Calculated properties

Calculations on Zn-Zr co-doped wurtzite GaN with 25% Zn and 25% Zr on the cation sites (cell and ions relaxed to zero stress, one Ga₂₄Zn₁₂Zr₁₂N₄₈ SQS cell, single ferroelectric domain) with r2SCAN meta-GGA (remark: the same calculation in r2SCAN+rVV10 missed its lab check) yield a piezoelectric constant d33 of 21.9 pm/V, a piezoelectric constant d31 of -7.9 pm/V, a piezoelectric constant d15 of -3.6 pm/V and a piezoelectric constant d33,f of a clamped film (along c) of 12.88 pm/V.

With DFT-LDA, we obtain for perovskite SrZrO3 with 6 Ba for Sr in 8 formula units (one quasi-random cell, stress-free, space group P21/m, pseudocubic axes a ≤ b ≤ c, single domain at 0 K and fixed strain) (remark: the same calculation in r2SCAN+rVV10 missed its lab check) a lowest principal static permittivity of 38.4, a middle principal static permittivity of 45.7 and a highest principal static permittivity of 48.2.

Calculations on the FeB-type TiSi(010) / O (3.1 atoms/nm²) / FeB-type TiSi(010) stack (stacking from bottom to top, close-packed rows parallel) with r2SCAN meta-GGA (remark: this method missed its lab check; an idealized interface; the parted faces rebuild; it has moments that may be an artifact; a lower structure may exist) yield a work of separation (at the weakest cut) of 2.73 J/m².

Calculations on a Zn atom (neighbours O at 1.92, 1.98 and 2.00 Å; H at 1.68 Å; nearest metal In at 2.79 Å; 1.68 Å from the defect) at interstitial H (charge -1; as H on metal; nearest metals Zn at 1.7 Å, In at 1.9 Å, Zn at 2.5 Å, Ga at 3.0 Å and In at 3.1 Å) in amorphous In-Ga-Zn-O (In:Ga:Zn = 3:1:1) with r2SCAN meta-GGA (remark: such values missed their lab check; a learned potential made the glass; usually not the lowest form at this charge; the sign means little, as η is near 1) yield a quadrupole coupling C_Q of ⁶⁷Zn of 12.6 MHz and a field-gradient asymmetry η of 0.96.

With HSE06 on r²SCAN+rVV10 geometries, we obtain for a free-standing (101) film of 6 cation layers cut from polar orthorhombic (Pca21) Hf0.5Zr0.5O2 (polar axis c, Hf and Zr in alternate planes, 1×2 cell, with 1 × (O²⁻ added on the positive face and O²⁻ taken off on the negative face) per 74 Å² cell) (remark: not checked against measurements; the k-mesh can miss a band edge) an electron affinity (from the bulk band edge, polarization's positive face) of 2.22 eV and an electron affinity (from the bulk band edge, polarization's negative face) of 1.56 eV.

Calculations on the elementary step SiCl₂OH* → SiClOH* + Cl* on Si-terminated MoSi₂(101̄1) (hexagonal phase) with rev-vdW-DF2 (remark: this method missed its lab check) yield an activation barrier from the adsorbed reactant of 0.42 eV.

With r²SCAN+rVV10//PBE0-D3(BJ), we obtain for the gas-phase reaction Nb2Cl10 → 2 NbCl5 (remark: not checked against measurements) a dissociation enthalpy at 298 K of 50.8 kJ/mol.

With r2SCAN meta-GGA, we obtain for the fcc Cu(111) / 4 atomic planes of rock-salt TiN(001) / fcc Cu(111) junction (listed from the bottom up, matched at 5:3:5 surface cells, strained by up to 2.3%, each crystal's close-packed rows turned from the last one's by 14° then 14°, the two leads twinned) (remark: an idealized interface) an interlayer spacing (between the lower Cu and the TiN) of 2.40 Å, a shortest Cu-N distance (between the lower Cu and the TiN) of 2.14 Å and a shortest Cu-Ti distance (between the lower Cu and the TiN) of 2.62 Å.

Calculations on L12 Pt3Ag (Pm-3m) with r2SCAN meta-GGA (remark: not checked against measurements) yield a share of the Fermi surface area (open sheets) of 62 %, a share of the Fermi surface area (closed electron pockets) of 22 % and a share of the Fermi surface area (closed hole pockets) of 16 %.

Calculations on a shorted capacitor of tetragonal (P4mm) BaTiO3 (001) between TiC(001) electrodes (16 cation planes thick, ending in TiO2 below and BaO above, rock-salt TiC strained to fit the film, abrupt single-domain model, at the bottom electrode) with LDA on r²SCAN+rVV10 geometries (remark: the same calculation in r2SCAN+rVV10 missed its lab check; the electrode is strained by up to 8.2%; a band edge may be pinned at the Fermi level; sensitive to the k-mesh; carriers spilled into the film in r2SCAN+rVV10, so barriers and fields reflect a pinned band edge, not the interface; includes any change in the interface's bonding) yield a change in the electron barrier on polarization switching (pointing away from the electrode minus toward it) of 0.78 eV.

With harmonic transition-state theory on RPBE//rev-vdW-DF2, we obtain for SiF* dissociation to F* and Si* on δ-Ni₂Si(100) with Ni termination (indexed with b < a < c) a log10 of the forward rate constant in s⁻¹ (200 °C) of -1.7, a log10 of the forward rate constant in s⁻¹ (300 °C) of 0.8 and a log10 of the forward rate constant in s⁻¹ (400 °C) of 2.5.

With r2SCAN meta-GGA, we obtain for fcc Al(111) with a flat, clean surface (primitive surface cell) (remark: not checked against measurements) a fraction of electrons reflected into another band of 0.03.

With PBE0-D3(BJ), we obtain for the gas-phase reaction Ir(MeCp)(CO)2 → Ir(MeCp)(CO) + CO a Ir-C distance to the leaving ligand in the reactant of 1.843 Å, a total Wiberg-Mayer bond order to the leaving ligand of 1.13, a relaxed force constant of the bond that breaks of 439 N/m, a Bader charge on the leaving ligand in the reactant of -0.19 e and an electronic dissociation energy to unrelaxed fragments of 324 kJ/mol.

With r²SCAN+rVV10, we obtain for Hf(NMe2)4 adsorbed on amorphous Si2N2O with 1.7 NH2, 3.4 OH and 3.4 NH per nm² (coverage 0.85 per nm², intact) (remark: one small patch, and a learned potential made the glass; the surface is metastable, as it has a lower form) a shortest bond from adsorbate Hf to surface O of 2.69 Å, a shortest hydrogen bond (O-H···N, from the surface's H to the acceptor) of 1.66 Å, a largest change in Hf-N bond length on adsorption of 0.062 Å and a largest change in C-N bond length on adsorption of 0.016 Å.

Calculations on an O atom (neighbours In at 2.04 Å (which has 5 O), In at 2.07 Å (4 O), In at 2.25 Å (4 O); 3.54 Å from the defect) at an O vacancy (charge 0; the missing O was bonded to 2 In and 1 Ga; nearest metals In at 1.8 Å, In at 2.3 Å, Ga at 2.6 Å, Ga at 3.0 Å and Ga at 3.3 Å) in amorphous In-Ga-Zn-O (In:Ga:Zn = 3:2:1) with r2SCAN meta-GGA (remark: not checked against measurements; a learned potential made the glass; it may ionize in a larger cell; with the core hole its sign may differ) yield an initial-state O 1s binding-energy shift (relative to its element's mean in the defect-free film) of -0.24 eV and an initial-state O 1s binding-energy shift (relative to the same atom without the defect) of -0.36 eV.

Calculations on ullmannite nickel antimonide sulfide (r2SCAN-relaxed structure) with r²SCAN + SOC yield a mean Fermi velocity of 3.54 ×10⁵ m/s.

Calculations on rammelsbergite (NiAs2) (Pnnm) (r2SCAN structure, axes c < a < b) with LAK + Boltzmann transport with a constant relaxation time (remark: the same calculation in r2SCAN missed its lab check on Hall coefficients for a constant mean free path; the mean Hall coefficient's sign depends on the scattering that is assumed) yield an ordinary weak-field Hall coefficient at 295 K (negative if electron-like) (field along a) of 3.82 ×10⁻¹⁰ m³/C, an ordinary weak-field Hall coefficient at 295 K (negative if electron-like) (field along b) of 2.08 ×10⁻¹⁰ m³/C, an ordinary weak-field Hall coefficient at 295 K (negative if electron-like) (field along c) of -3.48 ×10⁻¹⁰ m³/C and an ordinary weak-field Hall coefficient at 295 K (negative if electron-like) (averaged over directions) of 0.807 ×10⁻¹⁰ m³/C.

With HSE06-D3//r²SCAN+rVV10, we obtain for atomic Cl adsorbed on α-quartz SiO2(0001) with 9.7 geminal silanols per nm² (adsorbate loading of 0.70 per nm²) (remark: the same calculation in r2SCAN+rVV10 missed its lab check) an adsorption energy (negative if bound) of -0.32 eV and an adsorption energy (against half a free Cl2 molecule) of 1.00 eV.

Calculations on an oxygen divacancy (V_O–V_O) in monoclinic indium gallium zinc oxide (InGaZnO₄) (P2/m) (ordered cation sublattice, most stable configuration taken separately for each charge state) with r2SCAN meta-GGA (remark: not checked against measurements) yield a relaxation volume (charge 0) of -12.2 Å³, a slope of the formation energy with tensile biaxial strain in the (001) plane (charge 0) of 243 meV/% and a slope of the formation energy with tensile strain under uniaxial stress along [100] (charge 0) of 90 meV/%.

With r²SCAN-D4//ωB97X-D3(BJ), we obtain for gaseous SiF(SH) (name: fluoro(sulfanyl)silicon) (remark: not checked against measurements) a vertical ionization energy of 9.43 eV, an adiabatic ionization energy of 9.14 eV, a vertical electron affinity of 0.45 eV, an adiabatic electron affinity of 0.77 eV and an anion vertical detachment energy of 1.32 eV.

Calculations on an O atom (bonded to 2 Si at 1.60 to 1.67 Å with an angle of 151°; 4.0 Å from the defect's centre; 0.9 Å into the amorphous SiO2 from the interface) at interstitial H (charge -1; 3.0 Å into the Si from the interface) in a stack of (111)Si/SiO₂ structure with r²SCAN ΔSCF on HSE06 geometries (remark: atoms' shifts narrowly missed their lab check; one small model of the interface) yield a core-level O 1s binding-energy shift (relative to the same atom without the defect) of -0.54 eV.

Calculations on a Fe interstitial defect in zinc-blende SiGe (F4̄3m) (an ordered alloy, charge 0, spin 1, about Td symmetry, nucleus: Fe with 4 Si at 2.41 to 2.42 Å and 6 Ge at 2.80 to 2.81 Å, part of the defect and with the most spin) with r²SCAN on HSE06 geometries yield a net spin on the atom (in its Voronoi cell) of 2.166 electrons.

With r2SCAN meta-GGA, we obtain for the asymmetric 48.2° grain boundary (5 -7 1)/(-1 -1 1) (Σ15) in fcc Rh (remark: a lower structure may exist) a radius of the largest interstitial hole, to the nearest nucleus of 2.10 Å.

With HSE06 on r²SCAN+rVV10 geometries, we obtain for a substrate-free HfO₂ film with a thickness of 6 cation layers, cut parallel to the (011) plane of the polar Pca21 crystal (bulk P ∥ c, clean slab) (remark: not checked against measurements) an energy of the crystal that it was cut from relative to the bulk monoclinic (P21/c) phase of 72.4 meV per cation.